Computed values

At the DFT (r2SCAN) level, non-crystalline InZnOx (In:Zn = 60:40) (remark: a learned potential made the glass) shows an ε(0) of 14.4.
According to DFT (r2SCAN), non-crystalline B₀.₅Al₀.₃₁P₀.₁₉O₁.₆₉ (remark: a learned potential made the glass) has an ε(0) of 4.21.
At the DFT (r2SCAN) level, non-crystalline SiTiOx (Si:Ti = 80:20) (remark: a learned potential made the glass) shows an ε(0) of 5.18.
At the DFT (r2SCAN) level, non-crystalline Ta₀.₅₁Ti₀.₃₆Si₀.₁₃O₂.₂₅ (remark: a learned potential made the glass) shows an ε(0) of 19.5.
According to DFT (r2SCAN), amorphous In39Sn26Zn26Al9 oxide (remark: a learned potential made the glass) has an ε(0) of 15.3.
According to DFT (r2SCAN), non-crystalline ZnSnOx (Zn:Sn = 59:41) (remark: a learned potential made the glass) has an ε(0) of 14.6.
According to DFT (r2SCAN), non-crystalline silicon aluminum zirconium boron oxynitride (Si₀.₅₇Al₀.₂₆Zr₀.₁₁B₀.₀₆O₀.₈₂₆N₀.₆₇₆) (remark: a learned potential made the glass) has an ε(0) of 8.38.
According to DFT (r2SCAN), non-crystalline Al₀.₃₄Hf₀.₃₃Ti₀.₃₃O₁.₈₃ (remark: a learned potential made the glass) has an ε(0) of 18.7.